Crystal; Case; Method; Remark; H + F binding energy vs. free atoms, positive when bound, at fixed charge state +2 [eV]; H + F binding energy vs. free atoms, positive when bound, at fixed charge state +1 [eV]; Binding energy (positive if bound) relative to a free H atom and a free F atom (Fermi level at the VBM of 4H-SiC) [eV]
O vacancy with added H and F near the interface of SiO2 on the polar faces of 4H-SiC; 0.9 Å into a-SiO2 from interface 1, SiO2/4H-SiC(0001) (Si face); r2SCAN; "one site in one model; not checked against measurements"; 8.91; 7.35; 8.65